Computed values

* a-InGaZnO₄, Zn atom (bonded to 3 O and 1 H; to 4 O without the defect; 1.77 Å from the defect) at an O vacancy holding one H (charge +1; as H on metal; the missing O was bonded to 2 Ga and 1 Zn; nearest metals Ga at 1.8 Å, Zn at 2.0 Å, Ga at 2.8 Å, In at 2.9 Å and In at 3.4 Å): LAK on r2SCAN geometries (remark: such values missed their lab check; a learned potential made the glass; includes a lasting rearrangement of the glass) quadrupole coupling C_Q of ⁶⁷Zn -29.6 MHz
* Al(CH₃)₃ on Rh(111): rev-vdW-DF2 (remark: this method missed its lab check on binding energies) harmonic free energy of adsorption at 10 Pa (200 °C) -0.86 eV, harmonic free energy of adsorption at 10 Pa (300 °C) -0.58 eV, harmonic free energy of adsorption at 10 Pa (400 °C) -0.31 eV
* FeF(CO)⁻ + CO⁺ ion-pair channel of gas-phase FeF(CO)₂ under electron impact: B2GP-PLYP-D3(BJ)//ωB97X-D3(BJ) (remark: not checked against measurements; a ground state's spin is unsure; spin-contaminated) thermochemical threshold energy at 0 K 13.56 eV
* perovskite BaTiO3, (110) film at 0% biaxial strain, space group R3m, pseudocubic axes a ≤ b, single domain at 0 K and fixed strain: LDA (remark: the same calculation in r2SCAN+rVV10 missed its lab check; the cell is polar, so this may be a frozen ferroelectric's response) lowest principal static permittivity 51.9, middle principal static permittivity 102, highest principal static permittivity 104
* hcp Ru(0001) / Ta-terminated CuAl2-type Ta2Si(110) junction, bottom-up sequence, lattice matching 13:4 (surface cells), largest strain 1.8%, in-plane rotation of close-packed rows 15° per successive crystal: r2SCAN + Landauer transport (remark: this method missed its lab check on sharp joins of pure metals; an idealized interface; may not be converged; a lower structure may exist) specific resistance 3.35 fΩ m², mean electron reflection probability (incident from the lower Ru) 87.7 %, mean electron reflection probability (incident from the upper Ta2Si) 50.3 %, Landauer conductance per area 0.2060 ×10¹⁵ S/m²
* gas-phase elimination of atomic hydrogen from AlH(OSiH₃)⁺ yielding Al(OSiH₃)⁺: ωB97M-V//ωB97X-D3(BJ) (remark: not checked against measurements) dissociation energy at 0 K 3.40 eV
* a-HfO₂ with an OH site density of 6.7 sites/nm², reaction C4H10O3P* + H* → C4H10 + HO3P* at a full inhibitor layer of butylphosphonic acid (bound by BuPO3H2 + OH* → PC4H10O3* + H2O; 3.3 per nm²), supercell area of 1.19 nm²: optB88-vdW//r2SCAN+rVV10 (remark: r2SCAN+rVV10 missed its lab check on layers' densities and losses; one patch of a glass that a learned potential made; other bonds change too) activation barrier 3.36 eV, reaction energy (to the adsorbed products) 2.15 eV, reaction energy (to the separated products) 2.86 eV, desorption energy of the gaseous product 0.71 eV
* polar orthorhombic (Pca21) ZrO2 with Ge on 6.25% of the cation sites, clamped to the polar phase's (001) plane at +2% biaxial strain, in its own lowest orientation, one quasi-random Zr30Ge2O64 cell: PBEsol (remark: not checked against measurements) energy relative to the polar Pca21 film -9.8 meV per formula unit
* amorphous phase of In-Ga-Zn-O with 1:3:6 cation stoichiometry, Ga atom (bonded to 4 O at 1.81 to 1.86 Å), pristine structure from quench run 1: r2SCAN (remark: such values missed their lab check; a learned potential made the glass) quadrupole coupling C_Q of ⁷¹Ga 14.9 MHz, field-gradient asymmetry η 0.50
* Ag-for-W substitution in amorphous W₂C, average over sites: PBEsol on r2SCAN geometries (remark: not checked against measurements; a learned potential made the glass; only 1 site gave a value; sites were chosen for an easy hop of the host's atom) binding energy to a neighbouring W vacancy (positive if they attract) -0.68 eV, barrier to hop into a neighbouring W vacancy 0.66 eV, activation energy of the vacancy hop relative to W's own (barrier difference less binding) 0.39 eV
* gas-phase ion-pair dissociation e⁻ + SnF₂Br₂ → SnFBr₂⁺ + F⁻ + e⁻: r2SCAN-D4//ωB97X-D3(BJ) (remark: not checked against measurements) thermochemical threshold energy at 0 K 9.97 eV
* wurtzite AlN containing 4.17 at.% boron relative to total cations, (0001) thin film, in-plane biaxial strain -2%, one Al₄₆B₂N₄₈ quasirandom supercell, homogeneous ferroelectric switching along the path through the planar h-BN-like configuration: r2SCAN spontaneous polarization (half the charge switched along c) 146.4 μC/cm²